Computed values

1. α-Al₂O₃, Ir(Al), charge -2, spin 1, about C3 symmetry, nucleus: O with 4 Al at 1.80 to 2.08 Å, 4.25 Å from the atom with the most spin, mean of 3 alike: HSE06 (remark: this charge is never the stable one) isotropic ¹⁷O hyperfine coupling a -2.24 MHz, axial ¹⁷O hyperfine coupling b (A∥ = a + 2b) -0.28 MHz, quadrupole coupling eQVzz/h of ¹⁷O -2.25 MHz, field-gradient asymmetry η 0.87, net spin on the atom (in its Voronoi cell) 0.003 electrons, net p spin on the atom (in its PAW sphere) 0.002 electrons
2. Sc-doped rocksalt ZnO with Sc on 12.5% of cation sites and charge-compensating cation vacancies on 6.25%, zero external stress, random alloy modelled by one Zn₃₉Sc₆O₄₈ SQS: r2SCAN+rVV10 lattice constant a 4.278 Å
3. O interstitial defect in the vicinity of the monoclinic HfO₂(001)/a-SiO₂ interface, 5.2 Å from interface 2 on the a-SiO₂ side, q = +1: 1 O + 2 Si neighbours, q = -2: 2 Si neighbours: HSE06 (remark: one site in one model) net spin moment (charge state 0) 0.00 μB, length of the O atom's shortest bond, to O (charge state 0) 1.431 Å, intrinsic atomic orbital (IAO) charge of the O atom (charge state 0) -0.48 e
4. bare (1̄11) surface of monoclinic HfO₂, surface Hf atom (bonded to 6 O, and to O of the adsorbate; 0.9 Å below the adsorbate-free surface's top heavy atom; one of 3 alike) beside reacted dicobalt hexacarbonyl tert-butylacetylene (rearranged), adsorbate coverage of 0.76 per nm²: r2SCAN+rVV10 (remark: other products may be lower) shortest bond length Hf-O 2.00 Å, longest bond length Hf-O 2.28 Å, bond length Hf-O (to the adsorbate) 2.55 Å
5. β-Si₃N₄(0001) surface terminated with 6.0 NH₂ and 6.0 NH per nm², band of the N-H stretch of weakly hydrogen-bonded NH bonded to two Si (one mode per cell) at the reacting site after the step N-H* + N-HfCl3* → (N)2HfCl2* + HCl (earlier: HfCl4 binds at N-H and loses Cl as HCl), cell covering 1.5 square nanometres: r2SCAN+rVV10 (remark: the product may have lower forms) mean length of the stretching bonds 1.019 Å, Cartesian force constant between the bond's two atoms (along the bond) 39.2 eV/Å², hydrogen-bond length from H to N 2.55 Å
6. O vacancy near the interface of SiO₂ on the polar faces of GaN, 3.0 Å into the amorphous SiO2 from interface 1, the Ga face, (0001), of GaN against SiO2, total charge +1, reaction: Si-H-Si → Si-Si + H on a nearby anion: HISS (remark: one path at one site in one model; not checked against measurements) forward barrier 2.51 eV
7. amorphous InZnO_x (In/Zn = 1/3), Zn atom (bonded to 4 O; 2.79 Å from the defect) at an O vacancy (charge +2; the missing O was bonded to 4 Zn; nearest metals Zn at 1.5 Å, Zn at 1.9 Å, Zn at 2.8 Å, Zn at 2.9 Å and Zn at 3.0 Å): HSE06 on r2SCAN geometries (remark: such values missed their lab check; a learned potential made the glass; includes a lasting rearrangement of the glass) quadrupole coupling C_Q of ⁶⁷Zn 26.0 MHz
8. amorphous indium gallium zinc oxide with an atomic ratio of In:Ga:Zn = 4:2:3, O atom (bonded to 1 In, 1 Ga and 1 Zn; 2.41 Å from the defect) at interstitial H (charge +1; as a hydroxyl; nearest metals In at 2.6 Å, In at 2.7 Å, In at 2.8 Å, In at 2.9 Å and Ga at 3.1 Å): r2SCAN (remark: not checked against measurements; a learned potential made the glass; without the cell's charged background, about 0.2 eV higher per unit of positive charge; with the core hole its sign may differ) initial-state O 1s binding-energy shift (relative to its element's mean in the defect-free film) 0.50 eV, initial-state O 1s binding-energy shift (relative to the same atom without the defect) 0.24 eV
9. GaN, Ca(Ga), charge +1, spin 1, about Cs symmetry, nucleus: Ga with 4 N at 1.93 to 1.95 Å, 4.68 Å from the atom with the most spin, mean of 2 alike: r2SCAN on HSE06 geometries (remark: the isotropic part lacks core polarization; in a test radical the isotropic part was over 25% off the all-electron value) isotropic ⁶⁹Ga hyperfine coupling a -9.72 MHz, axial ⁶⁹Ga hyperfine coupling b (A∥ = a + 2b) 1.50 MHz
10. HfC in Fm3̄m, Mn diffusion via vacancies, Hf-site substitutional–vacancy pair, vacancy also on the Hf site: RPBE on r2SCAN geometries (remark: the same calculation in r2SCAN missed its lab check; a lower path may be missing) activation energy of diffusion at a fixed vacancy concentration 3.49 eV
11. amorphous GaZnO_x (Ga/Zn = 1/2), O atom (bonded to 1 Ga and 3 Zn; 2.81 Å from the defect) at an O vacancy holding one H (charge +1; as H on metal; the missing O was bonded to 4 Zn; nearest metals Zn at 1.7 Å, Zn at 2.0 Å, Zn at 2.2 Å, Zn at 2.7 Å and Zn at 3.2 Å): LAK on r2SCAN geometries (remark: such values missed their lab check; a learned potential made the glass) quadrupole coupling C_Q of ¹⁷O -3.08 MHz
12. a Ga vacancy with added 3 H near the interface of Al2O3 on GaN(0001), 0.8 Å into the GaN from interface 1, the Ga face, (0001), of GaN against Al2O3: HSE06 (remark: one site in one model) net spin moment (charge state +1) 1 μB, largest Hirshfeld spin of one atom, on N (charge state +1) 0.75 μB
13. amorphous In-Zn oxide (In:Zn = 1:1), O atom (neighbours In at 2.01 Å (which has 4 O), In at 2.07 Å (6 O), In at 2.10 Å (6 O)), defect-free, quenched sample 7: HSE06 ΔSCF on r2SCAN geometries (remark: not checked against measurements; a learned potential made the glass) core-level O 1s binding-energy shift (relative to its element's mean in the defect-free film) 0.06 eV
14. ZrHfO₄ in Pc, C(O)–Si(Hf) center, polar orthorhombic phase, Hf and Zr in alternate (001) planes, charge -1, spin 1/2, on the O site with 2 Hf and 2 Zr at a mean 2.19 Å, about C1 symmetry, nucleus: C with 1 Si at 1.87 Å, 2 Zr at 2.33 to 2.44 Å and 1 Hf at 2.35 Å, part of the defect and with the most spin: DD-PBE0 on HSE06 geometries (remark: this charge is never the stable one) isotropic ¹³C hyperfine coupling a 55.0 MHz, axial ¹³C hyperfine coupling b (A∥ = a + 2b) 59.8 MHz, net spin on the atom (in its Voronoi cell) 0.698 electrons
15. NbSi₂ in P6₂22, Bᵢ diffusion: PBEsol on rescaled r2SCAN geometries (remark: not checked against measurements) migration barrier for diffusion in three dimensions (without zero-point energy) 2.42 eV, migration barrier for diffusion in three dimensions (with zero-point energy from r2SCAN) 2.40 eV
16. protolytic elimination of HCl from PtCl₂(CO)₂ + CH₃CH₂OH to form Pt(CH₃CH₂O)Cl(CO)₂ in the gas phase: PBE0-D3(BJ)//ωB97X-D3(BJ) (remark: the same calculation in ωB97M-V missed its lab check on activation energies) activation enthalpy at 298 K (from separated reactants, singlet path) 93.4 kJ/mol
17. MoP in P-6m2, Zn on P's site, rich limits set by the pure elements or spontaneous vacancies, ignoring other compounds: PBEsol on r2SCAN geometries (remark: not checked against measurements) solution energy (Mo-rich, Zn from bulk Zn) 0.72 eV, solution energy (P-rich, Zn from bulk Zn) 2.24 eV
18. amorphous InGaO_x (In/Ga = 1/1), O atom (neighbours Ga at 2.00 Å (which has 5 O), In at 2.09 Å (5 O), In at 2.13 Å (6 O)), pristine, quenched model 7: r2SCAN ΔSCF (remark: not checked against measurements; a learned potential made the glass) core-level O 1s binding-energy shift (relative to its element's mean in the defect-free film) -0.44 eV
19. CdSe in F4̄3m, tensile axis ∥ [100], all other σij = 0: r2SCAN (remark: past the first instability in r2SCAN) transverse strain (perpendicular to the load and to [010], at 42.5% tensile strain) -11.7 %, transverse strain (perpendicular to the load and to [010], at 45% tensile strain) -12.2 %, transverse strain (perpendicular to the load and to [010], at 47.5% tensile strain) -13.0 %, transverse strain (perpendicular to the load and to [010], at 50% tensile strain) -13.9 %, transverse strain (perpendicular to the load and to [010], at 52.5% tensile strain) -15.8 %
20. C vacancy near the interface of a SiO₂ layer on 4H-SiC(11̄00), 0.2 Å into the 4H-SiC from interface 2, at a site bonded to 1 O + 3 Si, Fermi level at the VBM of 4H-SiC, against graphite: HSE06 (remark: one site in one model; the defect moves or rebonds away from this site; not checked against measurements) formation energy (charge +2) -2.93 eV
21. C in Fd3̄m, Al(C)–Sn(C) center, charge 0, spin 1/2, about Cs symmetry, nucleus: Sn with 6 C at 1.95 to 2.42 Å and 1 Al at 2.32 Å, part of the defect, 2.13 Å from the atom with the most spin: r2SCAN on HSE06 geometries (remark: the isotropic part lacks core polarization) isotropic ¹¹⁹Sn hyperfine coupling a -282 MHz, axial ¹¹⁹Sn hyperfine coupling b (A∥ = a + 2b) -27.4 MHz
22. first transition state (TS1) for HF₂⁻ attack on Si(OH)₃-OSiH₃ (a cluster representing SiO₂) leading to Si–O bond rupture in water, 6 further explicit waters, etchant at 1 mol/L, associative path; at this point: Si-F forms: B3LYP-D4/C-PCM Si-O distance (bond to the leaving group) 1.671 Å, magnitude of the imaginary frequency 158 cm-1, Si-F distance (forming bond) 2.205 Å, angle between the forming bond and the bond to the leaving group 175 degrees
23. adsorbate-free Pt(111), N atom (in C2H6N; bonded to 2 C, and to 2 Pt of the surface) of the adsorbed product of the step SiMe3* → SiMe2* + Me* (earlier: SiMe3(NMe2) dissociates at its bond to NMe2), adsorbate coverage of 0.94 per nm²: RPBE ΔSCF on r2SCAN+rVV10 geometries (remark: not checked against measurements; the program warned about the relaxation's electronic state; the product may have lower forms) core-level N 1s binding-energy shift (relative to N bonded to 2 C and Si in gaseous SiMe3(NMe2), after adding the adsorbate-free surface's work function) 0.41 eV
24. initially bare wurtzite ZnO(10-10), after adsorbing 4.5 H per nm², reaction 1/2 H2(g) → H(surface), 1.34 nm² cell: r2SCAN+rVV10 (remark: not checked against measurements) mean reaction energy (from zero up to this coverage) -0.35 eV, mean reaction energy (from 1.5 per nm² up to this coverage) -0.37 eV
25. Si–O bond rupture on acid hydrolysis of Si(OH)₃-OH with H₃O⁺ in aqueous medium, explicit solvation by 6 further H2O, 1 mol dm⁻³ etchant, by an associative mechanism: PBE0-D3(BJ)/SMD//B3LYP-D4 (remark: this method missed its lab check; probably too high, as the hydronium must stay beside the bond) Gibbs energy barrier at 25 °C (largest rise from the reactants or any minimum reached first) 64.0 kJ/mol, log10 of the Eyring rate per bond in s⁻¹ (25 °C, 1 mol/L of etchant) 1.6
26. C_Si + H near the Si₃N₄/Si(001) interface, 3.8 angstroms inside the silicon from interface 1: HSE06 (remark: one site in one model; not checked against measurements) binding energy (positive if bound) relative to a free H atom (charge 0 before and after) 2.12 eV, binding energy (positive if bound) relative to a free H atom (Fermi level at the VBM of Si) 3.37 eV, binding energy (positive if bound) relative to a free H atom (Fermi level at mid-gap of Si) 2.80 eV, binding energy (positive if bound) relative to a free H atom (Fermi level at the CBM of Si) 2.24 eV
27. amorphous InGaO_x (In/Ga = 3/1), In atom (bonded to 5 O; 3.93 Å from the defect) at interstitial H (charge -1; as H on metal; nearest metals In at 1.9 Å, In at 1.9 Å, In at 2.4 Å, In at 3.1 Å and In at 3.2 Å): r2SCAN (remark: such values missed their lab check, which had only other elements; a learned potential made the glass; usually not the lowest form at this charge) quadrupole coupling C_Q of ¹¹⁵In -158 MHz, field-gradient asymmetry η 0.82
28. m-ZrO₂, Mg(Zr)–Si(Zr) center, charge -1, spin 1/2, about C1 symmetry, nucleus: O with 3 Zr at 2.06 to 2.18 Å, 2.51 Å from the atom with the most spin: r2SCAN on HSE06 geometries (remark: this charge is never the stable one) net spin on the atom (in its Voronoi cell) 0.101 electrons
29. amorphous In-Ga-Zn oxide (In:Ga:Zn = 2:3:1), O atom (bonded to 1 In and 2 Ga; 2.89 Å from the defect) at an O vacancy holding one H (charge +1; as H on metal; the missing O was bonded to 1 In and 2 Ga; nearest metals Ga at 1.6 Å, In at 2.5 Å, Ga at 2.8 Å, Ga at 2.8 Å and In at 3.2 Å): LAK on r2SCAN geometries (remark: such values missed their lab check; a learned potential made the glass; includes a lasting rearrangement of the glass) quadrupole coupling C_Q of ¹⁷O 3.59 MHz
30. zircon (ZrSiO₄), P(Si), total magnetic moment 1 μB for q = -2 and 0 μB for q = -3, metastable configuration at q = -3: r2SCAN (remark: one charge is never the lowest (negative U); one charge would lose its carrier to a band; such barriers missed their lab check, and real ones can be far lower) classical capture barrier from the configuration-coordinate curves (electron capture at charge -2) 0.33 eV
31. product complex of the gas-phase abstraction Al(CH3CH(CH3)O)(CH3)2 + O → Al(CH3C(CH3)O)(CH3)2 + OH, triplet spin state: r2SCAN-D4//ωB97X-D3(BJ) (remark: not checked against measurements) enthalpy at 298 K relative to the separated reactants -305.3 kJ/mol
32. Ta in Im3̄m, under (123)[1̄1̄1] shear, all other stress components relaxed: PBEsol (remark: the same calculation in r2SCAN missed its lab check; in r2SCAN an instability sets in before the peak) ideal shear strength (first peak of the true stress) 7.10 GPa